- orthorhombic germanium selenide: HSE06 computed band gap 1.4 eV; vs experimental value: band gap = 1.16 eV (orthorhombic)
- MoSi2-type AlAu₂, +2% (110) biaxial strain: HSE06 computed band gap 0.0 eV; vs experimental value: unstrained AlAu2 (phase not stated): band gap = 0 eV (metallic, no gap)
- tetragonal NbTiSr₂O₆ [I4/m], uniaxial [110] strain of +1%: HSE06 computed band gap 0.0 eV
- rhombohedral Hg₆MgTe₇ [R3m], uniaxial [0001] strain of -0.8%: HSE06 computed band gap 0.2 eV
- monoclinic calcium metavanadate (CaV₂O₆) [C2/m]: PBE0 computed band gap 5.2 eV
- FeCo2PdN [P4/mmm], +3.38% shear strain between [110] and [001]: HSE06 computed band gap 0.0 eV
- Na4Au2PBi [Amm2]: PBEsol computed band gap 0.2 eV
- tetragonal aluminum phosphide (AlP) [P4₂/mnm]: sX-LDA computed band gap 2.1 eV; vs experimental value: AlP (F-43m): band gap = 2.45 eV (300 K, indirect)
- tetragonal Ni₂IrNbTa₂ [I4mm]: HISS computed band gap 0.0 eV
- YPdGa2Al4 [P4/mmm]: HISS computed band gap 0.0 eV
- MgIr3 [Imm2], -2.25% biaxial strain in the (001) plane, other dimensions held: MS-B86bl computed band gap 0.0 eV
- tetragonal ordered Hf₀.₅Zr₀.₅TiAs [I4mm]: HSE06 computed band gap 0.0 eV
- trigonal ordered Mg₀.₂₅Zn₀.₇₅Se₀.₅Te₀.₅ [P3m1], -3.6% (0001) biaxial strain: GW (G0W0 from r2SCAN) computed band gap 1.9 eV
- B2 barium telluride, -0.5% (001) biaxial strain: TASK computed band gap 2.0 eV
- LaSbO4 [C2/c]: DD-r2SCANH computed band gap 5.2 eV
- Ga3AlPAs3 [Pmm2], +1.5% uniaxial strain along [010], other dimensions held: HSE06 computed band gap 1.7 eV
- tetragonal dimanganese boride (Mn₂B) [I4/mcm], +2% (100) biaxial strain: PBEsol computed band gap 0.0 eV; vs experimental value: unstrained Mn2B (phase not stated): band gap = 0 eV (a metal, no gap)
- trigonal Cs₃FCl₂ [P3̄m1]: HSE06 computed band gap 6.3 eV
- monoclinic SiBr₂Cl [C2/m], pressure: 2 GPa: DD-r2SCANH computed band gap 6.8 eV
- monoclinic Al₃CuIrRu [P2/m]: HSE06 computed band gap 0.0 eV
- Co2C [Pnnm]: rMS-RPBEl computed band gap 0.0 eV
- NiCrF6 [R-3]: HSE06 computed band gap 2.7 eV
- MgSnO3 [Cmcm]: HSE06 computed band gap 3.8 eV; vs experimental value: MgSnO3 (phase not stated): optical gap = 3.38 eV (film, direct allowed, spray-deposited from 1:1 Mg:Sn solution, annealed at 500 C, Tauc plot)
- orthorhombic Al₄AuPt₅Ca₂ [Cmmm], +1.5% strain along the [001] axis, no transverse cell relaxation: r²SCAN computed band gap 0.0 eV
- cubic AlCoSi [F4̄3m]: PBEsol computed band gap 0.0 eV
- hexagonal Ga₅C₃N [P6₃mc]: HISS computed band gap 1.7 eV
- AlSe [R-3m]: evGW0@PBEsol computed band gap 2.4 eV
- trigonal Zn₃Sr₂ [P3̄m1]: rSCAN computed band gap 0.0 eV
- tetragonal SnAlCo₂Fe₈ [I4/mmm]: HSEsol computed band gap 0.0 eV
- Ba2AuCuAl6 [R-3m]: LDA computed band gap 0.0 eV
- monoclinic Mg₃Ge₂CN₆ [C2/m]: PBEsol (remark: doubtful: it relaxed to a cell whose proportions differ from the given one's by over 8%) computed band gap 1.6 eV
- Ti2N2O [Cmc21]: HSE06 computed band gap 3.3 eV